First-principles data

HSE06 gives orthorhombic CrNbC2 (space group Pmm2) a density of states within about 0.2 eV of the Fermi level of 0.511 states/eV per atom, a mean Fermi velocity of 3.547 10⁵ m/s, a shear modulus (Hill average) of 116.0 GPa, a Young's modulus (Hill average) of 310.9 GPa, a Poisson's ratio (Hill average) of 0.340 and a longitudinal speed of sound in a polycrystal of 8.136 km/s.

r²SCAN predicts that tetragonal ScAlGe (space group I4/mmm) has a density of states within about 0.2 eV of the Fermi level of 0.373 states/eV per atom, a Drude plasma energy (mean over directions) of 4.152 eV, a Drude plasma energy (in the basal plane) of 4.131 eV, a Drude plasma energy (along c) of 4.195 eV, a resistivity times mean free path, ρλ (mean over directions) of 16.54 10⁻¹⁶ Ω m² and a resistivity times mean free path, ρλ (in the basal plane) of 17.29 10⁻¹⁶ Ω m².